Calculated properties

When substitutional Mo in diamond-cubic germanium (most stable geometry for each charge state) is calculated with hybrid DFT (HSE06) (remark: the spin is unsure; a charge isn't stable at this strain), the transition level above the valence band top at a hydrostatic volume change of +1.5% (0/-1) is 0.722 eV, the transition level above the valence band top at +2% biaxial strain in the (001) plane in the most favourable orientation (0/-1) is 0.523 eV, the transition level above the valence band top at -1% strain under uniaxial stress along [110] in the most favourable orientation (0/-1) is 0.640 eV and the transition level above the valence band top at +1% strain under uniaxial stress along [110] in the most favourable orientation (0/-1) is 0.672 eV.